orthorhombic LaNiGe$_2$ in Cmcm, No. 63 | r²SCAN | root mean square Fermi speed: 0.55 ×10⁶ m/s | coupling weighted logarithmic mean phonon energy: 15 meV | coupling weighted root mean square phonon energy: 17 meV | lambda times mean square phonon energy: 110 meV² | phonon energy below which half of lambda lies: 15 meV | highest phonon energy: 31 meV
tetragonal TiNb$_2$B$_2$ in P4/mbm, No. 127 | r²SCAN | root mean square Fermi speed: 0.39 ×10⁶ m/s | coupling weighted logarithmic mean phonon energy: 30 meV | coupling weighted root mean square phonon energy: 36 meV | lambda times mean square phonon energy: 520 meV² | phonon energy below which half of lambda lies: 27 meV | highest phonon energy: 85 meV
cubic Tm$_3$Ni$_6$Ga$_2$ in Im-3m, No. 229 | r²SCAN | root mean square Fermi speed: 0.23 ×10⁶ m/s | coupling weighted logarithmic mean phonon energy: 15 meV | coupling weighted root mean square phonon energy: 16 meV | lambda times mean square phonon energy: 100 meV² | phonon energy below which half of lambda lies: 15 meV | highest phonon energy: 35 meV
HoRh2B2C in I4/mmm | r²SCAN | root mean square Fermi speed: 0.56 ×10⁶ m/s | coupling weighted logarithmic mean phonon energy: 21 meV | coupling weighted root mean square phonon energy: 40 meV | lambda times mean square phonon energy: 660 meV² | phonon energy below which half of lambda lies: 21 meV | highest phonon energy: 160 meV
orthorhombic ScPtGe in Pnma, No. 62 | r²SCAN | root mean square Fermi speed: 0.54 ×10⁶ m/s | coupling weighted logarithmic mean phonon energy: 13 meV | coupling weighted root mean square phonon energy: 16 meV | lambda times mean square phonon energy: 120 meV² | phonon energy below which half of lambda lies: 13 meV | highest phonon energy: 34 meV
orthorhombic ZrMoSi in Pnma, No. 62 | r²SCAN | root mean square Fermi speed: 0.36 ×10⁶ m/s | coupling weighted logarithmic mean phonon energy: 23 meV | coupling weighted root mean square phonon energy: 26 meV | lambda times mean square phonon energy: 240 meV² | phonon energy below which half of lambda lies: 23 meV | highest phonon energy: 50 meV
tetragonal LiRuSn$_4$ in I4/mcm, No. 140 | r²SCAN | root mean square Fermi speed: 0.55 ×10⁶ m/s | coupling weighted logarithmic mean phonon energy: 14 meV | coupling weighted root mean square phonon energy: 16 meV | lambda times mean square phonon energy: 120 meV² | phonon energy below which half of lambda lies: 13 meV | highest phonon energy: 46 meV
BiCu3Se4 in I-42m | PBEsol + SOC | root mean square Fermi speed: 0.31 ×10⁶ m/s | coupling weighted logarithmic mean phonon energy: 8.1 meV | coupling weighted root mean square phonon energy: 13 meV | lambda times mean square phonon energy: 80 meV² | phonon energy below which half of lambda lies: 7.0 meV | highest phonon energy: 27 meV
tetragonal SrIrGa$_6$ in P4/mmm, No. 123 | PBEsol + SOC | root mean square Fermi speed: 0.73 ×10⁶ m/s | coupling weighted logarithmic mean phonon energy: 11 meV | coupling weighted root mean square phonon energy: 15 meV | lambda times mean square phonon energy: 110 meV² | phonon energy below which half of lambda lies: 12 meV | highest phonon energy: 31 meV
maslovite (BiPtTe) | r²SCAN | root mean square Fermi speed: 0.56 ×10⁶ m/s | coupling weighted logarithmic mean phonon energy: 9.2 meV | coupling weighted root mean square phonon energy: 11 meV | lambda times mean square phonon energy: 54 meV² | phonon energy below which half of lambda lies: 8.5 meV | highest phonon energy: 18 meV
orthorhombic FeCoAl$_{12}$ in Amm2, No. 38 | r²SCAN | root mean square Fermi speed: 0.46 ×10⁶ m/s | coupling weighted logarithmic mean phonon energy: 18 meV | coupling weighted root mean square phonon energy: 27 meV | lambda times mean square phonon energy: 280 meV² | phonon energy below which half of lambda lies: 23 meV | highest phonon energy: 58 meV
A15 Mo$_3$Si | r²SCAN | root mean square Fermi speed: 0.66 ×10⁶ m/s | coupling weighted logarithmic mean phonon energy: 25 meV | coupling weighted root mean square phonon energy: 27 meV | lambda times mean square phonon energy: 310 meV² | phonon energy below which half of lambda lies: 25 meV | highest phonon energy: 44 meV